indium gallium oxide (amorphous, 3 In per 1 Ga), O atom (bonded to 3 In and 1 Ga; 2.98 Å from the defect) at an O vacancy (charge +2; the missing O was bonded to 1 In and 2 Ga; nearest metals Ga at 2.0 Å, Ga at 2.1 Å, In at 2.2 Å, Ga at 3.2 Å and In at 3.2 Å) | HSE06 on r2SCAN geometries (remark: such values missed their lab check; a learned potential made the glass) | C_Q (e²qQ/h) of ¹⁷O 2.69 MHz
H-covered Si(111), reaction Si2H6(g) + H* → SiH3* + SiH4(g) (exchange with a surface group; the molecule's Si atom gives one of its own H atoms to the leaving group, and takes the surface's) at a surface Si atom, 1.15 nm² cell | RPBE//r2SCAN+rVV10 (remark: not checked against measurements; a higher saddle may lie on the way) | surface reaction barrier from the adsorbed reactant, E_act 1.74 eV | transition state energy with respect to the isolated reactants 1.93 eV | reverse barrier height with respect to the products in their adsorbed state 1.90 eV | overall energy barrier including desorption (largest rise from any state to a later one) 1.93 eV
titanium monocarbide (space group Fm-3m), silicon atoms randomly occupying titanium lattice sites, 12.0 per 100 lattice sites, or 24% of the Ti sites | r2SCAN on PBEsol geometries | approximate percentage of the projected density of states at EF on Ti atoms 63 % | approximate percentage of the projected density of states at EF on C atoms 34 % | approximate percentage of the projected density of states at EF on Si atoms 2 %
clean TiN(100), reaction Mo(PhEt)2 → C16H19Mo* + H* (by C-H scission, on the surface's metal atoms; Mo(PhEt)2 = bis(ethylbenzene)molybdenum) at a full inhibitor layer of bis(dimethylamino)dimethylsilane (bound by SiMe2(NMe2)2 → SiC4H12N* + C2H6N*; 1.1 per nm²), 1.78 nm² cell | optB88-vdW//r2SCAN+rVV10 (remark: not checked against measurements) | ETS − EIS, with the adsorbed state as initial state (IS) 1.96 eV
gaseous SiFI2, name: fluorodiiodosilyl radical | binary-encounter-Bethe (BEB) theory on Hartree-Fock orbitals with an ωB97M-V threshold (remark: not checked against measurements) | ionization rate constant Kiz for Maxwellian electrons at Te = 2 eV 6.4e-16 m³/s | ionization rate constant Kiz for Maxwellian electrons at Te = 3 eV 4.6e-15 m³/s | ionization rate constant Kiz for Maxwellian electrons at Te = 5 eV 2.6e-14 m³/s | ionization rate constant Kiz for Maxwellian electrons at Te = 10 eV 1.2e-13 m³/s
2H-MoTe2 (space group P63/mmc), Sn on Te's site | DD-RSH-CAM (remark: a charge may not be stable) | acceptor ionization energy (0/-) 0.67 eV | (0/-) defect level below the bottom of the conduction band 0.47 eV | (-/2-) defect level above the top of the valence band 0.88 eV | (-/2-) defect level below the bottom of the conduction band 0.26 eV
bare Ru(0001), reaction Ta(NMe2)5 → C10H29N5Ta* + H* (by C-H scission; Ta(NMe2)5 = pentakis(dimethylamido)tantalum) at a full inhibitor layer of aniline (bound by aniline → C6H6N* + ½ H2; 1.9 per nm²), 1.57 nm² cell | optB88-vdW//r2SCAN+rVV10 (remark: not checked against measurements) | TS energy relative to separated reactants -0.37 eV | ETS − EIS, with the adsorbed state as initial state (IS) 0.86 eV | ΔETS, inhibited minus uninhibited surface, each at its best site 0.94 eV
B2 PdCu (space group Pm-3m), averaged over orientations, single crystal with fully diffuse surfaces | RPBE + a Boltzmann size-effect model (remark: not checked against measurements; its bulk resistivity comes from a calculation that missed its lab check) | square-wire resistivity at 295 K and 5 nm linewidth 25.4 μΩ-cm | square-wire resistivity at 295 K and 10 nm linewidth 15.1 μΩ-cm | square-wire resistivity at 295 K and 20 nm linewidth 9.79 μΩ-cm | square-wire resistivity at 295 K and 50 nm linewidth 6.50 μΩ-cm
amorphous MoO3 with 4.1 OH/nm² (model of the native oxide on Mo), reaction O-H* + MoOCl4 → O-MoCl4(OH)*, 1.46 nm² cell, gas at 10 Pa | transition-state theory on optB88-vdW//r2SCAN+rVV10 (remark: r2SCAN+rVV10 missed its lab check on sticking probabilities; an upper limit; from a constrained structure, not a true saddle; one patch of a glass that a learned potential made; the product can fall back, so it assumes a further step that takes 1 s; with estimated vibrations) | log10 of the net rate per site in s⁻¹ at 150 °C, ignoring competing reactions -12.8 | log10 of the net rate per site in s⁻¹ at 250 °C, ignoring competing reactions -13.0 | log10 of the net rate per site in s⁻¹ at 350 °C, ignoring competing reactions -13.1 | log10 of the net rate per site in s⁻¹ at 450 °C, ignoring competing reactions -13.2
silicon segregated at the Cu(111)∥Ru(0001) coincidence interface, one solute atom per 0.72 nm², matched at 13:12 surface cells, rotated by 16.1°, Ru strained by -2.7% and -2.7% | r2SCAN (remark: not checked against measurements; an idealized interface, with no sites tried inside the Ru; the conductor would break within itself first) | energy of segregation to the free ruthenium fracture surface from substitutional solution in bulk copper (negative when exothermic) -0.40 eV
fluorosilicate glass (SiOF) with 7 atomic percent fluorine (model composition Si36F8O68), one N2 molecule, at one cell's bottleneck, in a ring of 11 Si and 11 O atoms, centred 2.09 Å from the nearest atom of the undisturbed glass, closest contact N to O 2.66 Å | transition-state theory on r2SCAN+rVV10 (remark: not checked against measurements; the glass is a bond-switching model; uncertain by an order of magnitude or more; a real film may be far more permeable) | common logarithm of that cell's permeation coefficient in mol/(m s Pa) for a dilute gas at 25 °C -24.4 | common logarithm of that cell's permeation coefficient in mol/(m s Pa) for a dilute gas at 200 °C -20.8 | common logarithm of that cell's permeation coefficient in mol/(m s Pa) for a dilute gas at 400 °C -19.0 | common logarithm of that cell's permeation coefficient in mol/(m s Pa) for a dilute gas at 900 °C -17.0
bare amorphous Al2O3 substrate, surface Al atom (bonded to H and 3 O; level with the adsorbate-free surface's top heavy atom) beside reacted SiH4 (split into SiH3 (on O) and H (on Al)), coverage 0.90 per nm² | r2SCAN ΔSCF on r2SCAN+rVV10 geometries (remark: its lab check passed, but had no case like this; one small patch, and a learned potential made the glass; its calibration, in a metal, may not carry over; other products may be lower) | BE(Al 2p3/2) relative to E_vac of the surface prior to adsorption (single-line experimental calibration) 79.29 eV
O_i in a-In-Ga-O (In:Ga = 1:5), at a site where it rests at charge 0 as a peroxide ion, with O bonded to Ga at 1.97 Å, Ga at 2.01 Å, and O bonded to Ga at 1.95 Å, In at 2.23 Å | HSE06 (relaxed in HSE06) (remark: a learned potential made the glass; not checked against measurements, and a related check on crystals missed; one site in one model) | U_eff -1.08 eV
the gas-phase dissociative ionization e⁻ + InFBr → InBr + F⁺ + 2 e⁻ | CCSD(T)//ωB97X-D3(BJ) (remark: not checked against measurements) | Eth (thermochemical, 0 K) 20.05 eV
gaseous AuCl(PF3), name: chloro(trifluorophosphine)gold | ωB97M-V without VV10//ωB97X-D3(BJ) | total dipole moment 4.52 D
Cl substituting for Al at the Σ3 (111)[1-10] symmetric tilt grain boundary in CsCl-type RuAl, substituting on the most compressed Al site, one solute atom per 0.62 nm² | r2SCAN (remark: not checked against measurements) | E_seg relative to a substitutional site in bulk RuAl (negative if bound) -1.01 eV
lone tin adatom on suspended monolayer 1H-MoTe2 with one oxygen dopant replacing an Te atom of the upper face, at the transition state for passing through | r2SCAN+rVV10 | z (mid-plane of the sheet = 0) -1.74 angstrom | electrons lost by Sn according to Bader charge analysis 0.35 e | Hirshfeld-partitioned spin magnetization on Sn 0.01 μ_B | spin moment of the whole cell (N↑ − N↓) 0 μ_B | shortest Sn–Te distance d_min 2.60 angstrom | shortest Sn–Mo distance d_min 2.82 angstrom
CF adsorbed on the clean C54 TiSi2(001) surface, coverage 0.64 per nm², intact | rev-vdW-DF2 (remark: may include a relaxation of the slab itself; the thin slab distorts; the surface is metastable, as it has a lower form; at best metastable, as a reacted form is lower in r2SCAN+rVV10) | shortest C_ads–Si_surf bond distance 1.86 angstrom
indium zinc oxide (amorphous, 1 In per 3 Zn), O atom (bonded to 4 Zn at 1.91 to 2.08 Å), defect-free, quenched sample 3 | LAK on r2SCAN geometries (remark: such values missed their lab check; a learned potential made the glass) | C_Q (e²qQ/h) of ¹⁷O -1.77 MHz
an isolated pair of neutral He and Ca atoms, lowest electronic state found, spin-unrestricted | scalar-relativistic r2SCAN | ⟨S²⟩(R = 0.6 Å) 0.00 | ⟨S²⟩(R = 0.7 Å) 0.00 | ⟨S²⟩(R = 0.8 Å) 0.00 | ⟨S²⟩(R = 0.9 Å) 0.00 | ⟨S²⟩(R = 1 Å) 0.00 | ⟨S²⟩(R = 1.1 Å) 0.00
polar o-ZrO2 with 3.12% of the cations replaced by Ba and 1.56% of the O sites left vacant as compensation, (001) film at 0% biaxial strain, one quasi-random Zr31BaO63 cell, single domain, axis 1 the long one and 3 along the polarization as counted from fluorite | r2SCAN+rVV10 (remark: not checked against measurements) | stress-form piezoelectric constant (e33) -1.61 C/m2 | stress-form piezoelectric constant (e31) -1.63 C/m2 | stress-form piezoelectric constant (e32) -2.05 C/m2 | stress-form piezoelectric constant (e15) -0.26 C/m2 | stress-form piezoelectric constant (e24) 0.64 C/m2
lanthanum-doped wurtzite AlN (16.7% of cation sites), stress-free, one quasi-random Al40La8N48 cell, uniform polarization reversal through the layered hexagonal structure | r2SCAN (remark: not checked against measurements) | switching barrier Eb 337.3 meV per formula unit | total energy change on polarization reversal with the dopant configuration frozen 11.1 meV per formula unit | Psp (half the switching charge along c) 121.9 μC cm⁻²
zirconium-doped P6₃mc ZnO with 2.08% substitution on the zinc sublattice (8.8×10²⁰ dopant atoms/cm³), periodic array of neutral dopants, at the undoped r2SCAN lattice, no spin-orbit coupling | HSE06 on r2SCAN geometries (remark: this method missed its lab check) | theoretical band gap change of the undoped host at the same electron concentration in a jellium background -0.192 eV | shift of the absorption edge to higher energy in the dopant-free host with the same number of extra electrons in jellium 1.503 eV | m*e,opt of the undoped host at matched carrier density with jellium compensation 0.479 m₀ | bare plasma energy of the jellium-doped host at the same electron density 2.25 eV
Mo(110) (clean surface), HfCl4 adsorbed on a full inhibitor layer of acetic acid (bound by AcOH → C2H3O* + O* + ½ H2; 3.9 per nm²), less one molecule per cell,, 1.54 nm² cell | transition-state theory on rev-vdW-DF2//r2SCAN+rVV10 (remark: not checked against measurements; with estimated vibrations) | Arrhenius desorption activation energy of the intact molecule at 250 °C 2.09 eV | decadic logarithm of the molecular desorption rate constant in s⁻¹ at 150 °C -7.8 | decadic logarithm of the molecular desorption rate constant in s⁻¹ at 250 °C -3.0 | decadic logarithm of the molecular desorption rate constant in s⁻¹ at 350 °C 0.2